DFT results

[r2SCAN on r2SCAN+rVV10 geometries] bare Si(100) in the p(2×2) buckled-dimer reconstruction, Cl atom (bonded to Si of the surface) of reacted SiCl4 (split into Cl3Si (on Si) and Cl (on Si)), surface coverage 0.85 nm⁻² (remark: other products may be lower): Bader charge of Cl (ground state) = -0.76 e, Bader charge of Cl (with the core hole, counting its charge) = -0.03 e, adsorbate's gain of Bader electrons with the core hole (which overstates the charge transfer) = 0.03
[r2SCAN on r2SCAN+rVV10 geometries] hydroxylated monoclinic HfO2 (-111) facet with 2.3 terminal OH and 2.3 μ-OH groups per nm², Cl atom (in Cl4Mo; bonded to Mo, and to Hf of the surface; Cl-Mo 2.61 Å, Cl-surface Hf 2.57 Å) of the adsorbed product of the step O-H* + MoCl5 → O-MoCl4* + HCl, surface coverage 0.76 nm⁻² (remark: the product may have lower forms): Bader charge of Cl (ground state) = -0.64 e, Bader charge of Cl (with the core hole, counting its charge) = 0.04 e, adsorbate's gain of Bader electrons with the core hole (which overstates the charge transfer) = 0.28
[r2SCAN on r2SCAN+rVV10 geometries] Ir(111)-(2×2) with 0.25 ML of O in fcc sites, Cl atom (in Cl4Ta; bonded to Ta, and to Ir of the surface; Cl-Ta 2.56 Å, Cl-surface Ir 2.40 Å; one of 2 alike) of reacted TaCl5 (split into Cl4Ta (on Ir and O) and Cl (on Ir)), surface coverage 0.98 nm⁻² (remark: other products may be lower): Bader charge of Cl (ground state) = -0.45 e, Bader charge of Cl (with the core hole, counting its charge) = 0.03 e, adsorbate's gain of Bader electrons with the core hole (which overstates the charge transfer) = 0.66, range of the initial-state Cl 2p3/2 shifts over the like atoms (highest less lowest) = 0.29 eV
[r2SCAN on r2SCAN+rVV10 geometries] hydroxylated wurtzite ZnO(0001) (5.6 bridging OH/nm²), Cl atom (bonded to Zn of the surface; accepting an H bond from O) of reacted SiCl4 (split into Cl3Si (on O) and Cl (on Zn)), surface coverage 0.92 nm⁻² (remark: the slab has an unscreened polarization field; other products may be lower): Bader charge of Cl (ground state) = -0.71 e, Bader charge of Cl (with the core hole, counting its charge) = 0.03 e, adsorbate's gain of Bader electrons with the core hole (which overstates the charge transfer) = 0.22
[r2SCAN on r2SCAN+rVV10 geometries] AlN(10-10) (clean surface), Cl atom (in BCl2; bonded to B) of reacted BCl3 (split into BCl2 (on Al and N) and Cl (on Al)), surface coverage 1.08 nm⁻² (remark: other products may be lower): Bader charge of Cl (ground state) = -0.73 e, Bader charge of Cl (with the core hole, counting its charge) = -0.01 e, adsorbate's gain of Bader electrons with the core hole (which overstates the charge transfer) = 0.23
[r2SCAN on r2SCAN+rVV10 geometries] bare Ru(0001), Cl atom (bonded to Si, and to Ru of the surface; one of 2 alike) of intact adsorbed Si(nPr)Cl3, coverage 0.99 per nm² (remark: at best metastable, as a reacted form is lower): Bader charge of Cl (ground state) = -0.74 e, Bader charge of Cl (with the core hole, counting its charge) = -0.14 e, adsorbate's gain of Bader electrons with the core hole (which overstates the charge transfer) = 0.47
[r2SCAN on r2SCAN+rVV10 geometries] RuAl(110) (clean surface), Cl atom (bonded to Al and 2 Ru of the surface) of reacted AlMe2Cl (split into C2H6Al (on Ru) and Cl (on Al and Ru)), surface coverage 1.00 nm⁻² (remark: other products may be lower): Bader charge of Cl (ground state) = -0.66 e, Bader charge of Cl (with the core hole, counting its charge) = -0.12 e, adsorbate's gain of Bader electrons with the core hole (which overstates the charge transfer) = 0.53
[r2SCAN on r2SCAN+rVV10 geometries] pristine rhodium (111) substrate, Cl atom (bonded to 3 Rh of the surface) of reacted WCl6 (split into Cl5W (on Rh) and Cl (on Rh)), surface coverage 1.01 nm⁻² (remark: other products may be lower): Bader charge of Cl (ground state) = -0.39 e, Bader charge of Cl (with the core hole, counting its charge) = 0.00 e, adsorbate's gain of Bader electrons with the core hole (which overstates the charge transfer) = 0.69
[r2SCAN on r2SCAN+rVV10 geometries] hydroxylated alpha-phase Al2O3 (0001) with 15.3 × 10¹⁴ bridging OH groups per cm², Cl atom (in Cl2P; bonded to P; accepting an H bond from O; one of 2 alike) of reacted PCl3 (split into Cl2P (on O) and HCl (with H from the slab, with no bond to the surface)), surface coverage 0.73 nm⁻² (remark: other products may be lower): Bader charge of Cl (ground state) = -0.54 e, Bader charge of Cl (with the core hole, counting its charge) = 0.10 e, adsorbate's gain of Bader electrons with the core hole (which overstates the charge transfer) = 0.18, range of the initial-state Cl 2p3/2 shifts over the like atoms (highest less lowest) = 0.21 eV
[r2SCAN on r2SCAN+rVV10 geometries] low-cristobalite SiO2 (101) facet terminated by single silanols at 4.9/nm², Cl atom (in Cl3H3MoN2; bonded to Mo; accepting 2 H bonds from O) of the adsorbed product of the step O-MoCl4* + N2H4 → O-MoCl3(NHNH2)* + HCl (earlier: MoCl5 binds at O-H and loses Cl as HCl), surface coverage 0.61 nm⁻² (remark: the product may have lower forms): Bader charge of Cl (ground state) = -0.63 e, Bader charge of Cl (with the core hole, counting its charge) = 0.05 e, adsorbate's gain of Bader electrons with the core hole (which overstates the charge transfer) = 0.13
[r2SCAN on r2SCAN+rVV10 geometries] Mo(110), with half a layer of O in threefold hollows (2×1), Cl atom (in Cl4Si2; bonded to Si; one of 4 alike) of reacted Si2Cl6 (split into Cl4Si2 (on O) and 2 × Cl (on Mo)), coverage 0.89 per nm² (remark: other products may be lower): Bader charge of Cl (ground state) = -0.74 e, Bader charge of Cl (with the core hole, counting its charge) = -0.04 e, adsorbate's gain of Bader electrons with the core hole (which overstates the charge transfer) = 0.44, range of the initial-state Cl 2p3/2 shifts over the like atoms (highest less lowest) = 0.07 eV
[r2SCAN on r2SCAN+rVV10 geometries] amorphous InGaZnO4 with 6.9 OH per nm², Cl atom (bonded to Ti; accepting an H bond from O; one of 3 alike) of intact adsorbed TiCl4, coverage 0.86 per nm² (remark: one small patch, and a learned potential made the glass; the surface is metastable, as it has a lower form; a bond of the surface opens): Bader charge of Cl (ground state) = -0.60 e, Bader charge of Cl (with the core hole, counting its charge) = 0.08 e, adsorbate's gain of Bader electrons with the core hole (which overstates the charge transfer) = 0.22, range of the initial-state Cl 2p3/2 shifts over the like atoms (highest less lowest) = 0.06 eV
[r2SCAN on r2SCAN+rVV10 geometries] Si0.5Ge0.5(100)-(2×1), with one H on each dimer atom, Cl atom (bonded to Si of the surface) of reacted ClF3 (split into Cl (on Si) and 3 × F (on Si)), coverage 0.82 per nm² (remark: one random arrangement of the alloy; other products may be lower): Bader charge of Cl (ground state) = -0.74 e, Bader charge of Cl (with the core hole, counting its charge) = -0.01 e, adsorbate's gain of Bader electrons with the core hole (which overstates the charge transfer) = 0.28